La2 Mg1 O4 (space group I4/mmm) by HSE06 -> theoretical electronic band gap 4.21 eV
B1 Lu1 O5 Si1 (space group P2₁/c) by HSE06 -> theoretical electronic band gap 7.26 eV
Au3 Hf2 K1 O6 (space group C2/m) by r²SCAN -> theoretical electronic band gap 2.03 eV
GaAsO₄ (gallium orthoarsenate) (space group P2/c) by HSE06 -> theoretical electronic band gap 5.31 eV
In3 N6 W4 (space group P6̄m2) by r²SCAN+rVV10 -> theoretical electronic band gap 0.00 eV
pyrite-type osmium ditelluride by HSE06 -> theoretical electronic band gap 0.45 eV
RbHgI3 (space group P21/c) by r²SCAN+rVV10 -> theoretical electronic band gap 2.49 eV
Ta1 Te1 (space group P4/nmm) by r²SCAN+rVV10 -> theoretical electronic band gap 0.00 eV